| Formula | Space group | Functional | Result |
|---|---|---|---|
| SrCaRh | Pmma, No. 51 | r2SCAN | states at the Fermi level per eV per atom of its element (Sr 4d) 0.39; states at the Fermi level per eV per atom of its element (Ca 3d) 0.29; states at the Fermi level per eV per atom of its element (Rh 4d) 0.38 |
| Nb6CrRu | I4/mmm, No. 139 | r2SCAN | states at the Fermi level per eV per atom of its element (Nb 4d) 0.51; states at the Fermi level per eV per atom of its element (Cr 3d) 0.79; states at the Fermi level per eV per atom of its element (Ru 4d) 0.29 |